SnSSe (S-Sn-Se from the bottom) on ZrS₂ bilayer sliding from AbC AcB to AbC BaC stacking, stacking listed bottom to top, anions in uppercase, layers strained to a common in-plane lattice constant by DFT (LDA) (remark: not checked against measurements; the LDA lacks long-range dispersion) → layer–layer binding energy per unit area, AbC AcB stacked 11.60 meV Å⁻²
1L-PtS₂ on polar 1L-Ga₂Te₃ (α-In₂Se₃ type), cells: 2×2 on √3×√3, twist: 30°, polar layer: strained to match, dipole toward PtS₂, fourfold side at the interface by r²SCAN+rVV10 (remark: not checked against measurements; rough, as the gap is nearly or fully closed) → interlayer adhesion energy 13.84 meV Å⁻², vertical separation between the closest atomic planes of neighboring layers 3.550 Å, electrostatic potential step ΔV (upper minus lower vacuum) 0.635 V, charge transfer in electrons from the polar layer to PtS₂ 6.71 ×10¹² cm⁻²
monolayer SnS2 on a polar monolayer of CuBiP2S6, √3×√3 on 1×1 cells, rotated by 30°, the polar layer strained to fit, the polar layer's dipole away from SnS2, which lies on its side without the Cu by rev-vdW-DF2 (remark: not checked against measurements; this method probably binds layers somewhat too strongly) → interlayer adhesion energy 16.17 meV Å⁻²
a 3-layer stack of InSe in AbbA BccB CaaC stacking, sites lettered from the bottom, anions in capitals by rev-vdW-DF2 (remark: not checked against measurements; sensitive to the choice of valence shells) → interlayer binding energy per unit area per interface 15.87 meV Å⁻²
parallel bilayer of CdI2-type PbBr2 sliding from AbC AbC to AbC BcA stacking, registry given bottom first, anions in caps by r²SCAN+rVV10 (remark: not checked against measurements) → interlayer binding energy (in AbC BcA stacking) 10.31 meV/Å², energy barrier for sliding out of AbC BcA stacking 22.06 meV per unit cell, sliding barrier per area (out of AbC BcA stacking) 1.331 meV/Å², interlayer slip barrier from AbC AbC stacking 18.00 meV per unit cell, peak interlayer shear stress (out of AbC BcA stacking) 264 MPa
two α-In₂Se₃-type Al₂Se₃ layers, the upper one fourfold side up and the lower one fourfold side down, sliding from AbBcA BaCcB to AbBcA CbAaC stacking, registry given bottom first, anions in caps by DFT (LDA) (remark: not checked against measurements; the LDA lacks long-range dispersion) → interlayer adhesion energy 8.82 meV Å⁻²
a 5-layer stack of WSe2 in AbA CaC BcB AbA BaB stacking, sites lettered from the bottom, anions in capitals by rev-vdW-DF2 (remark: not checked against measurements; sensitive to the choice of valence shells) → interlayer binding energy per unit area per interface 22.64 meV Å⁻²
antiparallel bilayer of CdI2-type ZnBr2 on SnSe2 sliding from AbC AcB to AbC BaC stacking, stacking listed bottom to top, anions in uppercase, layers strained to a common in-plane lattice constant by DFT (LDA) (remark: not checked against measurements; the LDA lacks long-range dispersion) → layer–layer binding energy per unit area, AbC AcB stacked 8.92 meV Å⁻²
stack of α-In2Se3-type In2S3 (fourfold side down), α-In2Se3-type In2S3 (fourfold side up) and α-In2Se3-type In2S3 (fourfold side down) (bottom to top) in AbBcA BcAaB AbBcA stacking, registry given bottom first, anions in caps by optB86b-vdW (remark: not checked against measurements; this method probably binds layers somewhat too strongly) → interlayer binding energy per unit area per interface 19.47 meV Å⁻²
1L-HfS₂ on polar 1L-Ga₂S₃ (α-In₂Se₃ type), 1×1 overlayer on a 1×1 polar substrate strained to fit, tetrahedral side up, substrate P↑ (toward HfS₂) by rev-vdW-DF2 (remark: not checked against measurements; this method probably binds layers somewhat too strongly) → interlayer adhesion energy 17.73 meV Å⁻²
a 3-layer stack of α-In2Se3 (fourfold side down) in AbBcA CbBaC AbBcA stacking, sites lettered from the bottom, anions in capitals by optB86b-vdW (remark: not checked against measurements; rough, as the gap is nearly or fully closed; sensitive to the choice of valence shells) → interlayer binding energy per unit area per interface 20.61 meV Å⁻²
bilayer of PtSSe (Se-Pt-S from the bottom) on H-MoTe2 sliding from AbA BaC to AbA CbA stacking, stacking listed bottom to top, anions in uppercase, layers strained to a common in-plane lattice constant by r²SCAN+rVV10 (remark: not checked against measurements) → interlayer binding energy Eb (AbA BaC stacking) 20.09 meV Å⁻², barrier height ΔE for sliding out of the AbA BaC registry 27.47 meV per unit cell, areal energy barrier for lateral sliding out of the AbA BaC stacking order 2.488 meV Å⁻², sliding barrier (out of AbA CbA stacking) 6.52 meV per unit cell, max. interlayer shear stress (initial stacking AbA BaC) 494 MPa
antiparallel bilayer of CdI2-type ZnBr2 on HfSe2 sliding from AbC AcB to AbC BaC stacking, stacking listed bottom to top, anions in uppercase, layers strained to a common in-plane lattice constant by DFT (LDA) (remark: not checked against measurements; the LDA lacks long-range dispersion) → layer–layer binding energy per unit area, AbC AcB stacked 9.77 meV Å⁻²
heterobilayer with GaS on top of polar CuGaP₂Se₆, √3×√3 on 1×1, 30° twist, polar layer lattice-matched by strain, its polarization P directed away from GaS, contact at its Cu-free surface by r²SCAN+rVV10 (remark: not checked against measurements) → interlayer adhesion energy 15.90 meV Å⁻², vertical separation between the closest atomic planes of neighboring layers 3.280 Å, electrostatic potential step ΔV (upper minus lower vacuum) -0.370 V, charge transfer in electrons from the polar layer to GaS 1.13 ×10¹² cm⁻²
1L-InSe on polar 1L α-In₂Se₃, 1×1 overlayer on a 1×1 polar substrate strained to fit, tetrahedral side up, substrate P↑ (toward InSe) by rev-vdW-DF2 (remark: not checked against measurements; sensitive to the choice of valence shells) → interlayer adhesion energy 16.14 meV Å⁻², vertical separation between the closest atomic planes of neighboring layers 2.950 Å
a bilayer of MoSiGeN4 (N-Si-N-Mo-N-Ge-N from the bottom) on MoSi2N4 sliding from AbBcBbA BaAcAaB to AbBcBbA CbBaBbC stacking, sites lettered from the bottom, anions in capitals, strained to a common lattice by rev-vdW-DF2 (remark: not checked against measurements; this method probably binds layers somewhat too strongly) → interlayer binding energy (in AbBcBbA BaAcAaB stacking) 25.69 meV/Å², sliding barrier (out of AbBcBbA BaAcAaB stacking) 42.94 meV per unit cell, sliding barrier per area (out of AbBcBbA BaAcAaB stacking) 5.783 meV/Å², sliding barrier (out of AbBcBbA CbBaBbC stacking) 0.48 meV per unit cell